Computed values

r2SCAN on HSE06 geometries run on rutile TiO₂ (P4₂/mnm, no. 136), substitutional vanadium impurity at the titanium site, charge 0, spin 1/2, about C2v symmetry, nucleus: O with 3 Ti at 1.93 to 2.00 Å, 5.45 Å from the atom with the most spin, mean of 4 alike (remark: its structure isn't quite that of the measured centre; the sign means little, as η is near 1) finished: CQ(¹⁷O) = 1.30 MHz
ωB97M-V/SMD//B3LYP-D4 run on H₃PO₄-mediated hydrolytic scission of the Si–O bond in aqueous Si(OH)₃-OZr(OH)₃ (a molecular model of zirconium silicate), 3 further explicit waters, etchant at 1 mol/L, associative path (remark: this method missed its lab check; includes the metal's uptake of water; the metal may hold too few waters; forms with a further bridge, which can be much lower, were left out) finished: Gibbs energy ΔG of the Si–O bond-breaking transition state TS3 at 25 °C referenced to infinitely separated reactants = 11.0 kJ/mol